Computed values

compound  system  method  remark  stable charge across the gap of β-Ga2O3 [e]
Mg on Ga's site near the interface of amorphous Al2O3 on β-Ga2O3(-201)  2.2 Å into β-Ga2O3 from interface 1  r2SCAN  one site in one model; shallow levels aren't counted  -1